Calculated properties

Li4SrS2Br2 (P4/mmm), Hg substituting for Li, 1 in 16 / DFT (PBE) / calculated widest gap in the density of states around EF: 1.268 eV / calculated electronic gap between occupied and empty levels: 0.000 eV
RbNaH2O2 (Pm), neutral H vacancy (site 2 of 2), 48-atom cell / DFT (PBEsol) / calculated widest gap in the density of states around EF: 1.900 eV / calculated electronic gap between occupied and empty levels: 0.582 eV
Ag2BaO2 (I4_1/amd, tetragonal), neutral vacancy on the Ba sublattice, 30-site supercell / r2SCAN meta-GGA / calculated widest gap in the density of states around EF: 2.091 eV / calculated electronic gap between occupied and empty levels: 0.037 eV
HfZrO4 (P-4m2), neutral Hf vacancy, 24-atom cell / PBE0@PBE / calculated widest gap in the density of states around EF: 3.189 eV / calculated electronic gap between occupied and empty levels: 2.302 eV / net μ_spin per cell: 4 μ_B / maximum local spin moment: 0.418 μ_B